Q: What does r²SCAN give for MoNbN2 in I4_1/amd?
A: The electronic density of states near the Fermi level (within about 0.2 eV) is 0.566 states/eV per atom.

Q: What does PBE give for Li2BiSbO6 in P4/m (at 3 GPa)?
A: The ΔV/V is -2.440 %.

Task: estimate the PBEsol result for β-Si3N4 in P63/m (+2.4% uniaxial strain along [1-100]).
Answer: hole eff. mass (directional harmonic avg.) 1.049 mₑ, energy relative to the unstrained structure 5.857 meV/atom and σ (uniaxial, tension positive) 7.690 GPa

Q: What does PBEsol give for Hf2Zr5N7 in C2/m (-2.4% equibiaxial strain in (010))?
A: The volume per atom is 11 Å3/atom.

Task: estimate the r²SCAN result for L12 Pd3Fe.
Answer: magnetic moment 1.1 Bohr magnetons per atom
When it is measured, the saturation moment per atom is 1.06 μB (Cu3Au type, 300 K).

Task: estimate the GFN1-xTB (tight binding) result for Al3PAs2 in P3m1.
Answer: C44 26.40 GPa

Task: estimate the LDA result for beta-Li3Sb.
Answer: polycrystalline shear modulus in the Voigt-Reuss-Hill approximation 32.26 GPa, polycrystalline Young's modulus (Hill) 75.63 GPa, C11 57.05 GPa, C12 29.16 GPa and C44 55.96 GPa

Q: What does PBE give for NaCrP2S7 in C2 (-1.2% equibiaxial strain in (001))?
A: The volume per atom is 24 Å3/atom.

Task: estimate the PBE+SOC result for hcp Nb.
Answer: electronic density of states near the Fermi level (within about 0.2 eV) 1.359 states/eV per atom

Task: estimate the PBEsol result for HfMoFe2Sb2 in R3m (+0.5% equibiaxial strain in (0001)).
Answer: lattice strain perpendicular to the (0001) planes -0.460 %

Q: What does r²SCAN give for MoSi2-type Au2Al?
A: The density ρ is 14.22 g/cm^3, the mean nearest-neighbor separation is 2.733 Å, the unit cell dimension a is 3.340 Å, the unit-cell parameter c is 8.811 Å and the average Au-site bond length (4 nearest neighbors) is 2.733 Å.

Task: estimate the r²SCAN result for alpha-GeTe in R3m.
Answer: calculated direct band gap 0.827 eV

Q: What does PBE+D3(BJ) give for In2Ga2S3Se in Pm?
A: The calculated band-gap energy is 1.6 eV.

Q: What does PBE+D3(BJ) give for Hf2Zr2SnS10 in P-3m1 (+0.75% equibiaxial strain in (0001))?
A: The lattice strain perpendicular to the (0001) planes is -0.356 %.

Q: What does HSE06@PBE give for RbCl in Pm-3m (+1% equibiaxial strain in (110))?
A: The calculated direct band gap is 6.451 eV.
In experiments on unstrained RbCl (NaCl structure, Fm-3m), the band gap is 8.35 eV.

Q: What does PBE give for MnFe2 in Fmmm ([001]–[100] shear strain: +3%)?
A: The magnetic moment is 1.7 Bohr magnetons per atom.

Task: estimate the MACE-MPA-0 (machine-learned potential) result for SrPbSn2O6 in P4/mmm (remark: without LO-TO splitting).
Answer: highest phonon wavenumber at q = 0 (without LO–TO splitting) 705 cm^-1

Q: What does r²SCAN give for Sn2SSe3 in P3m1?
A: The calculated band-gap energy is 0.8 eV.

Task: estimate the r2SCANh result for 3R-MoS2 in R3m.
Answer: calculated band-gap energy 1.4 eV

Task: estimate the LDA result for Cu2InGaO4 in P2/m (-3% uniaxial strain along [100]) (remark: without LO-TO splitting).
Answer: highest phonon wavenumber at q = 0 (without LO–TO splitting) 709 cm^-1

Q: What does PET-OMAD-S (machine-learned potential) give for Ga2PSb in P3m1?
A: The polycrystalline shear modulus in the Voigt-Reuss-Hill approximation is 31.45 GPa, the polycrystalline Young's modulus (Hill) is 80.48 GPa, the C11 is 103.8 GPa, the C12 is 43.44 GPa, the C13 is 29.48 GPa and the C33 is 136.2 GPa.

Q: What does PET-OMat-S (machine-learned potential) give for RbZrBr3 in P63/mmc?
A: The polycrystalline shear modulus in the Voigt-Reuss-Hill approximation is 7.18 GPa, the polycrystalline Young's modulus (Hill) is 18.87 GPa, the C11 is 22.16 GPa, the C12 is 10.67 GPa, the C13 is 8.22 GPa and the C33 is 66.56 GPa.

Task: estimate the PBEsol0 result for La5ScO9 in Cm.
Answer: calculated direct band gap 5.987 eV

Task: estimate the HSE06 result for SnGeSi6 in Pm (+0.75% uniaxial strain along [010]) (remark: doubtful: the step to a band edge, which was taken from another method's bands, may not hold here).
Answer: calculated direct band gap 0.959 eV

Task: estimate the PBE result for a 2D form of Al2InGaTeSe3 (-1% in-plane biaxial strain) (remark: doubtful).
Answer: electron affinity (EA) 3.9 eV

Task: estimate the PBE result for BaSrZrPbO6 in Pmmm.
Answer: volume per atom 15 Å3/atom

Q: What does rigid-ion Morse (force field) give for Ca2SnTiO6 in Pmm2 (remark: doubtful)?
A: The volume per atom is 12 Å3/atom.

Task: estimate the PBE result for CsNaF2 in R-3m.
Answer: density ρ 4.002 g/cm^3, mean nearest-neighbor separation 2.631 Å, unit cell dimension a 3.806 Å, unit-cell parameter c 19.24 Å and average Na-site bond length (6 nearest neighbors) 2.526 Å

Q: What does revPBE+D3(BJ) give for GaAl3As4 in Cm?
A: The electron effective mass is 0.14 mₑ.

Q: What does PBE give for TaNbN2 in P-6m2?
A: The density ρ is 11.45 g/cm^3, the mean nearest-neighbor separation is 2.235 Å, the unit cell dimension a is 2.956 Å, the unit-cell parameter c is 5.784 Å and the average N-site bond length (6 nearest neighbors) is 2.237 Å.

Q: What does revPBE give for cubic KTaO3 ((111) biaxial strain, ε_∥ = +2.4%, ε_⊥ = 0) (remark: doubtful: the result may have an error that comes from the set-up or the analysis)?
A: The electron effective mass is 0.43 mₑ.
In the lab, KTaO3 (Pm-3m) shows an electron mass of 0.5 m_e (density-of-states, degenerate n-type, Schottky barrier tunnelling).

Q: What does rev-vdW-DF2 give for W2Ti2SeSTe6 in Pm (+0.75% equibiaxial strain in (001))?
A: The calculated band-gap energy is 0.0 eV.